DFT results

Calculations on the (110) surface of Y4ZnAl3 (P4/mmm) (12.4 Å film) with LDA (remark: doubtful: it includes the strain energy of another functional's geometry) yield an E_surf of 1.41 J/m².
Calculations on the tetragonal Mg3Sc4Rh (110) surface (P4/mmm, no. 123) (9.2 Å thick film) with HSE yield a work function Φ of 3.49 eV.